diffusion of the pair of substitutional Cl and a vacancy on Si sites along the (112)[1-10] symmetric tilt grain boundary in C11b WSi2 was studied in r2SCAN meta-GGA (remark: not checked against measurements), where its segregation energy referenced to the identical defect in bulk WSi2 (negative values favor segregation) equals -2.42 eV. A Zn atom (bonded to 6 O at 2.00 to 2.36 Å) in amorphous In-Zn-O with In:Zn = 1:2 (quenched structure 3, no defects) was studied in LAK on r2SCAN geometries (remark: such values missed their lab check; a learned potential made the glass; the sign means little, as η is near 1), where its ⁶⁷Zn C_Q equals 10.5 MHz. Within r2SCAN meta-GGA, amorphous W39Si23N38 with one added Au atom (geometry-optimized from the largest cavities, site average) (remark: a learned potential made the glass) is found to have a Bader charge of Au at its equilibrium site of -0.45 e, a VB(Au), relaxed site of 20.9 Å³, a magnetic moment on Au at its relaxed site of 0 Bohr magnetons and a separation of the gold atom from its closest neighbor in the relaxed state of 2.34 angstrom. A Ga atom (bonded to 4 O; 2.46 Å from the defect) at interstitial H (charge +1; as a hydroxyl; nearest metals Ga at 2.5 Å, In at 2.7 Å, In at 2.9 Å, Zn at 3.1 Å and Ga at 3.1 Å) in amorphous In-Ga-Zn-O (In:Ga:Zn = 2:3:1) was studied in HSE06 on r2SCAN geometries (remark: such values missed their lab check; a learned potential made the glass), where its C_Q (e²qQ/h) of ⁷¹Ga equals -26.2 MHz. Within PBEsol on r2SCAN+rVV10 geometries, Ruddlesden-Popper Sr4Ti3O10 with 2 Sr replaced by Pb per 2 formula units (lowest-energy configuration located, stress-free cell, space-group symmetry P-1, ideal RP axes chosen with a ≤ b) (remark: this method missed its lab check) is found to have an electronic contribution to the permittivity along a of 6.40, an optical dielectric constant along the b axis of 6.23 and an ε∞ along c of 6.17. A Cd_{C} center in cubic diamond (C) (charge +1, spin 3/2, about Td symmetry, nucleus: Cd with 12 C at 1.92 to 2.58 Å, part of the defect, 1.92 Å from the atom with the most spin) was studied in HSE06 hybrid DFT (remark: the isotropic part lacks core polarization), where its principal component of the ¹¹¹Cd A tensor smallest in absolute value equals 452 MHz, its ¹¹¹Cd principal hyperfine coupling of intermediate magnitude equals 452 MHz and its ¹¹¹Cd principal hyperfine coupling of largest magnitude equals 452 MHz. A C atom (bonded to O and 2 C) of intact adsorbed acetylacetone (enol) on bare β-Ga2O3(010) (coverage 0.73 per nm²) was studied in HSE06 ΔSCF on r2SCAN+rVV10 geometries (remark: its lab check passed, but had no case like this; the surface is metastable, as it has a lower form; at best metastable, as a reacted form is lower; a bond of the surface opens; less sure, as electrons probably drifted into a level that the hole pulls down), where its C 1s core-level binding energy (CLBE, from the surface's pre-adsorption vacuum level, aligned to one measured peak) equals 293.20 eV. Within B3LYP-D4/C-PCM, the first transition state in the aqueous cleavage of the Si-H bond of Si-H at a corner of a ten-atom cage cut from silicon and capped with H, as on a (111) face (a cluster model of silicon) by OH⁻ with N(CH3)4⁺ (3 further explicit waters, etchant at 1 mol/L, its parts already together, associative path; at this point: Si-O forms) is found to have a r(Si–H_leaving) of 1.486 angstrom, an imaginary frequency magnitude of 104 cm^-1, a forming Si–O bond distance of 2.524 angstrom and a ∠(incoming group···central atom–leaving group) of 77 °. orthorhombic Pca2_1 Hf0.5Zr0.5O2 with Gd and Si on 12.5% and 6.25% of the cation sites and compensating V_O on 3.12% of the O sites (zero pressure, one Hf13Zr13Gd4Si2O62 SQS) was studied in HSE06 hybrid DFT (remark: not checked against measurements; the polar phase is strongly distorted; a more distorted form of the stress-free polar phase is lower), where its ⟨ε∞⟩ equals 4.33. one Cs adatom on free-standing monolayer h-BN with a tetravacancy (one N and its three neighbours removed) whose 6 rim atoms each hold one H was studied in r2SCAN+rVV10 (remark: this method missed its lab check), where its −ΔE_ads at the most stable site, relative to the free atom equals 0.36 eV, its ΔETS for atom permeation, referenced to the gas-phase atom equals 2.31 eV, its energy relative to bulk Cs at its deepest site equals 0.41 eV, its transition-state energy of through-layer migration, bulk cesium as reference equals 3.09 eV, its lowest-energy-site energy with respect to an adatom on the pristine monolayer equals -0.08 eV and its transition-state energy for passing through the sheet, relative to an adatom on the pristine sheet equals 2.59 eV. the aqueous cleavage of the Si-N bond of Si(NH2)3-NHBH2 (a cluster model of SiBN) by water (helped by H3PO4) (3 further explicit waters, etchant at 1 mol/L, associative path) was studied in LC-ωPBE-D3(BJ)/SMD//B3LYP-D4 (remark: this method missed its lab check), where its Gibbs free energy of the reactant complex relative to the separated reactants at 25 °C equals -14.8 kJ mol⁻¹, its Gibbs free energy of the first transition state (Si-O bond formation) relative to the separated reactants at 25 °C equals 1.4 kJ mol⁻¹, its free-energy difference at 25 °C (first intermediate, an adduct, minus separated reactants) equals -26.3 kJ mol⁻¹, its TS2 free energy vs. free reactants (2 H transfers, 25 °C) equals -21.6 kJ mol⁻¹, its relative free energy at 25 °C of the adduct formed as the second intermediate, with the sum of the isolated reactants set to zero equals -72.0 kJ mol⁻¹ and its Gibbs energy of the third reaction intermediate (adduct) minus the summed Gibbs energies of the individual reactants at 25 °C equals -58.6 kJ mol⁻¹. Within r2SCAN meta-GGA, an O atom (bonded to 3 Ga; 2.96 Å from the defect) at an O vacancy holding one H (charge -1; as H on metal; the missing O was bonded to 1 In and 2 Ga; nearest metals Ga at 1.6 Å, In at 1.7 Å, Ga at 2.2 Å, Ga at 3.3 Å and In at 3.4 Å) in amorphous In-Ga oxide (In:Ga = 1:5) (remark: such values missed their lab check; a learned potential made the glass; metals trap two of the electrons, and in HSE06 such forms are almost never as stable as charge +1; includes a lasting rearrangement of the glass) is found to have a C_Q(¹⁷O) of 5.44 MHz and an asymmetry ηQ of the quadrupole coupling tensor of 0.75. Within DD-PBE0 on HSE06 geometries, Lu on Hf's site next to interstitial Cu in monoclinic HfO2 [P21/c] (charge -1, spin 1/2, about C1 symmetry, nucleus: Lu with 7 O at 2.20 to 2.31 Å and 1 Cu at 2.64 Å, part of the defect, 2.64 Å from the atom with the most spin) (remark: this charge is never the stable one; the isotropic part lacks core polarization) is found to have a Fermi contact hyperfine coupling of ¹⁷⁵Lu of -2.09 MHz and an anisotropic ¹⁷⁵Lu hyperfine constant b (A∥ = a + 2b) of -0.29 MHz. Within DD-PBE0 on HSE06 geometries, vanadium in an interstitial position in zinc-blende Si0.5Ge0.5 (an ordered alloy, charge +2, spin 3/2, about Td symmetry, nucleus: Si with 4 Ge at 2.39 to 2.40 Å, 4.62 Å from the atom with the most spin, mean of 12 alike) (remark: the isotropic part lacks core polarization) is found to have an isotropic hyperfine interaction with the ²⁹Si nucleus of -0.31 MHz and an anisotropic HF interaction constant b for ²⁹Si (defined by A∥ = a + 2b) of 0.15 MHz. Within PBEsol with a finer k-mesh on r2SCAN+rVV10 geometries, t-PbTiO3(001) (space group P4mm) between Co-terminated CoAl(001) electrodes in short circuit (16 cation planes thick, ending in TiO2 below and PbO above, CsCl-type CoAl strained to fit the film, abrupt single-domain model, at the bottom electrode) (remark: the same calculation in r2SCAN+rVV10 missed its lab check; carriers spilled into the film in r2SCAN+rVV10, so barriers and fields reflect a pinned band edge, not the interface; sensitive to spin; includes any change in the interface's bonding) is found to have a ΔφBn on switching P from pointing toward the electrode to pointing away from it of 0.93 eV. beryllium- and titanium-codoped wurtzite AlN, with 4.17% and 4.17% of cation sites occupied, respectively (zero pressure, one Al44Be2Ti2N48 SQS) was studied in DFT (PBEsol) (remark: the same calculation in r2SCAN+rVV10 missed its lab check), where its ε∞,⊥ equals 4.75 and its ε∞,∥ equals 5.04.